Computed values

Rh2As (space group #225) by r²SCAN (remark: not checked against measurements) => (ħω_p)² 39.8 eV²